SevenNet-l3i5 (machine-learned potential) predicts that La<sub>2</sub>Au<sub>2</sub>Al (P4/mbm) (remark: doubtful: it relaxed to a cell whose proportions differ from the given one's by over 8%) has a shear modulus (Hill average) of 7.76 GPa, a Young's modulus (Hill average) of 22.32 GPa, an elastic constant C11 of 58.26 GPa, an elastic constant C12 of 56.34 GPa, an elastic constant C13 of 60.23 GPa and an elastic constant C33 of 86.07 GPa.

HISS gives the (010) surface of Hf2RuSi2 (C2/m) (8.0 Å film) (remark: doubtful: it includes the strain energy of another functional's geometry) a surface energy of 2.82 J/m2.

r²SCAN+D3(BJ) predicts that the point defect Al<sub>Ge</sub> in Ba<sub>2</sub>GeP<sub>2</sub> (P2<sub>1</sub>/c) (1 in every 8 substituted) has a net spin moment of the cell of 1 μB and a largest spin moment on one atom of 0.086 μB.

DFT-HSE06 gives the point defect Ru<sub>Co</sub> (site 2 of 3) in RhCo<sub>7</sub> (P-6m2) (1 in every 21 substituted) a density of states within about 0.4 eV of the Fermi level of 0.324 states/eV per atom, a spin polarisation near the Fermi level of -26.55 %, a net spin moment of the cell of 42.15 μB and a largest spin moment on one atom of 2.128 μB.